DFT results

r²SCAN+U+rVV10 run on Cl4 Fr2 Mn1 (space group No. 139) finished: mean spins with what they induce (Mn) = 5 μB
r2SCAN meta-GGA run on Ga2 La1 Pd4 Y2 (space group No. 12) finished: electrons per atom (filled shells, Pd 4d) = 9.2, band centre from the Fermi level (filled shells, Pd 4d) = -3.56 eV, electrons per atom (filled shells, Ga 4s) = 1.2, band centre from the Fermi level (filled shells, Ga 4s) = -6.80 eV, electrons per atom (filled shells, Ga 4p) = 2.3, band centre from the Fermi level (filled shells, Ga 4p) = -2.62 eV